Calculated properties

[TASK] interstitial H near the interface between nitrided SiO2 and the polar faces of 4H-SiC, SiO2/C-face 4H-SiC(000-1) after nitridation, within the amorphous SiO2 layer 1.2 Å from interface 2, q = +1: bound to 1 N, q = -1: bound to 1 C (remark: one site in one model; shallow levels aren't counted; probably a metastable form): equilibrium charge state for EF = E_VBM of 4H-SiC = 1 e, equilibrium defect charge with EF aligned to the bottom of the conduction band of 4H-SiC = -1 e